Computed values

Task: estimate the RPBE//r2SCAN+rVV10 result for the etch step (*Si)SiF3 + *Ge-F → *Si + *Ge + SiF4(g) (SiF4 leaving, with a neighbour's F; once the site has reacted with 2 F2) on Si0.5Ge0.5(100)-(2×1), with one F on each dimer atom (at a site where one Si atom starts bonded to F at 1.56, F at 1.59, F at 1.60, Si at 2.34 Å, 1.22 nm² cell) (remark: r2SCAN+rVV10 missed its lab check on desorption; one random arrangement of the alloy).
Answer: energy change of reaction through to fully separated products -1.20 eV and desorption energy (E_des) of the gas-phase product -0.17 eV

Q: What does DFT (LDA) give for the polar Pca2₁ phase of HfO2 with 6.25 cat.% Nb and N on 3.12% of anion sites (zero stress, one Hf30Nb2O62N2 special quasirandom structure (SQS))?
A: The one third of the trace of the static dielectric tensor at fixed strain is 22.3, the long-axis (a) static dielectric constant, strain-clamped is 19.7, the ε22^S (static) is 24.7 and the clamped static relative permittivity along the polar axis c is 22.6.

Q: What does PBE0-D3(BJ)/SMD//B3LYP-D4 give for the reaction HF + SiF2(NHSiH3)2 → SiF3(NHSiH3) + SiH3(NH2) in aqueous solution (pure water as a continuum only, non-dissociated solutes at 1 mol/L) (remark: checked against only a few measurements; the continuum hydrates HF too weakly)?
A: The reaction Gibbs energy ΔrG at 25 °C is -50.3 kJ mol⁻¹.

Task: estimate the CCSD(T)//ωB97X-D3(BJ) result for gaseous TaMe4 (name: tetramethyltantalum) (remark: not checked against measurements; a structure keeps a stray imaginary mode).
Answer: IE_v 6.09 eV, adiabatic IE 5.74 eV, vertical electron affinity (VEA) 0.03 eV and AEA 0.24 eV

Q: What does DFT-PBEsol give for wurtzite AlN with Hf on 4.17% of the cation sites and C on 4.17% of the anion sites (stress-free, one quasi-random Al46Hf2C2N46 cell, lowest unconstrained path found for polarization reversal in 48 formula units) (remark: not checked against measurements)?
A: The ΔEsw (switching barrier) is 80.0 meV per formula unit.

Task: estimate the r2SCAN with HSE06 band edges result for Gd on the Si site in α-N4Si3 (Wyckoff position 6c, coordinated by 4 N at an average distance of 1.74 Å) (remark: this method missed its lab check).
Answer: most positive stable charge 1 e and lowest thermodynamically stable charge state -1 e

Task: estimate the ωB97M-V//ωB97X-D3(BJ) result for the gas-phase DEA channel Li(allyl) + e⁻ → allyl⁻ + Li (remark: not checked against measurements).
Answer: minimum energy thermochemically required for the reaction at 0 K 1.74 eV

Q: What does DFT-PBEsol give for tetragonal (P42/nmc) ZrO2 with In on 6.25% of the cation sites and Ta on 6.25% of the cation sites (stress-free, one quasi-random Zr28In2Ta2O64 cell) (remark: the same calculation in r2SCAN+rVV10 missed its lab check)?
A: The total energy difference with respect to the polar Pca2_1 polymorph is 31.6 meV per formula unit.

Q: What does DFT-r2SCAN give for B4-type ZnO with 50% of its cation sites occupied by Mg, columnar dopant ordering along the c axis (mechanically free, Zn24Mg24O48 cell, homogeneous polarity inversion along the layered hexagonal pathway)?
A: The switched charge density along c divided by two (Ps) is 80.6 μC/cm2.

Q: What does scalar-relativistic ωB97M-V give for the Mn + Pb system (two neutral atoms in free space) (energies in the center-of-mass system, collision at zero impact parameter, lowest state found) (remark: not checked against measurements)?
A: The r_min(E = 300 eV) is 0.897 Å, the r_min(E = 1000 eV) is 0.659 Å and the r_min(E = 3000 eV) is 0.4775 Å.

Task: estimate the HSE06 on r2SCAN geometries result for an O atom (bonded to 4 In at 2.14 to 2.28 Å) in amorphous In-Ga-Zn oxide (In:Ga:Zn = 4:2:3) (defect-free, quenched sample 4) (remark: such values missed their lab check; a learned potential made the glass).
Answer: oxygen-17 quadrupolar coupling C_Q 2.28 MHz

Q: What does r2SCAN+rVV10 give for HfCp2Me2 adsorbed on bare Cu2O(111) (coverage 0.81 per nm², intact) (remark: not checked against measurements; the surface is metastable, as it has a lower form; at best metastable, as a reacted form is lower in r2SCAN+rVV10)?
A: The adsorption energy (negative if bound) is -1.75 eV.

Task: estimate the optB88-vdW//rev-vdW-DF2 result for CHCHCHCHCCHC adsorbed on Ru(10-11) (remark: the same calculation in rev-vdW-DF2 missed its lab check).
Answer: formation energy referenced to gas-phase CH4 and H2 5.58 eV

Task: estimate the B2GP-PLYP-D3(BJ)//ωB97X-D3(BJ) result for the gas-phase dissociative ionization e⁻ + InMe(acac) → InMe⁺ + acac + 2 e⁻ (acac: acetylacetonato) (remark: not checked against measurements).
Answer: minimum energy thermochemically required for the reaction at 0 K 9.80 eV

Task: estimate the transition-state theory on optB88-vdW//r2SCAN+rVV10 result for the reaction MoCl4* + H2 → MoHCl3* + HCl on wurtzite CoO(0001) with 5.7 bridging OH per nm² (a model of cobalt's native oxide), carrying the product of MoCl5 → MoCl4* + Cl* (supercell area 1.40 nm², p_gas = 10 Pa) (remark: not checked against measurements; a lower path may exist; a spin crossing wasn't calculated; the precursor's own reaction is doubtful; this method nearly closes the oxide's gap).
Answer: Arrhenius activation energy Ea with the adsorbed state as initial state, T = 250 °C 0.85 eV, log10 of the rate constant from the adsorbed state in s⁻¹ at 250 °C 4.5 and log10 of the reactive sticking coefficient at 250 °C -13.3

Q: What does PBEsol ΔSCF on r2SCAN+rVV10 geometries give for a Cl atom (in Cl2Si; bonded to Si; one of 2 alike) of reacted SiCl2 (inserted into a surface Si-Si bond) on 2×1-reconstructed Si(100) slab with both atoms of every dimer singly H-terminated (0.85 nm⁻² coverage) (remark: its lab check passed, but had no case like this; other products may be lower)?
A: The Cl 2p3/2 binding energy (referenced to the vacuum level of the adsorbate-free surface, calibrated to one measured line) is 203.89 eV.

Q: What does transition-state theory with Eckart tunneling on ωB97M-V//ωB97X-D3(BJ) give for the bimolecular gas-phase abstraction step SiH3 + GaF3 → SiH3F + GaF2 (remark: overstated, as the saddle lies below the reactants)?
A: The log10(k∞/cm³ molecule⁻¹ s⁻¹) at 100 °C is -9.4, the log10(k∞/cm³ molecule⁻¹ s⁻¹) at 200 °C is -9.5, the log10(k∞/cm³ molecule⁻¹ s⁻¹) at 300 °C is -9.9 and the log10(k∞/cm³ molecule⁻¹ s⁻¹) at 400 °C is -10.2.

In experiments on AlN (P63mc), a = 3.11, c = 4.98 Å (wurtzite, 300 K).
Q: What does DFT-r2SCAN give for wurtzite AlN in P63mc?
A: The a-axis lattice constant is 3.105 Å and the cell length c is 4.976 Å.

Q: What does HSE06+rVV10 on r2SCAN+rVV10 geometries give for a lone Re atom on a free-standing graphene membrane with a 21.8° tilt grain boundary consisting of pentagons and heptagons (remark: the same calculation in r2SCAN+rVV10 missed its lab check)?
A: The relative energy of the deepest site (zero: adatom on pristine sheet) is -0.52 eV and the energy difference between the penetration transition state and an adatom on the pristine sheet, positive if the transition state is higher is 2.99 eV.

Q: What does r2SCAN+rVV10 give for a lone Fe ad-atom directly on TiN(100), with no layer in between (remark: this method missed its lab check on barriers)?
A: The adatom migration barrier for hopping in the most favourable direction is 0.591 eV.

Q: What does r2SCAN ΔSCF on HSE06 geometries give for an O atom (bonded to 4 Al at 1.75 to 2.28 Å; 2.1 Å from the defect's centre; 5.5 Å into the amorphous Al2O3 from the interface) at an O vacancy (charge +2; 4.4 Å into the amorphous Al2O3 from the interface) in a stack of amorphous SiO2 capped with amorphous Al2O3 (remark: atoms' shifts narrowly missed their lab check; one small model of the interface; includes a wider rearrangement of the stack; not converged with the cell's size)?
A: The ΔBE (O 1s, same atom, with defect minus without) is 1.05 eV.

Q: What does RPBE//rev-vdW-DF2 give for the reaction Al(CH3)3* + CuCl* → Al(CH3)3Cl* + Cu* on the Al-terminated θ-CuAl2(001) surface (remark: this method puts whole depositions too far uphill; the surface itself rearranges)?
A: The reaction energy with each species adsorbed separately is 0.11 eV.

Task: estimate the r2SCAN+rVV10 result for polar orthorhombic (Pca21) ZrO2 with Ca on 3.12% of the cation sites and compensating vacancies on 1.56% of the O sites ((001) film at -2% biaxial strain, one quasi-random Zr31CaO63 cell, uniform polarization reversal with oxygen crossing the cation planes, through Pbcm) (remark: not checked against measurements).
Answer: ΔEsw (switching barrier) 119.2 meV per formula unit, energy difference between the reversed and initial states at fixed dopant positions -0.1 meV per formula unit and switched charge density along c divided by two (Ps) 63.9 μC/cm2

Q: What does PBE0-D3(BJ)//ωB97X-D3(BJ) give for gaseous FeH(CO)2⁺ (triplet, cation of: dicarbonylhydridoiron) (remark: a ground state's spin is unsure; a structure keeps a stray imaginary mode)?
A: The ΔE_elec (quintet − triplet) is 0.18 eV.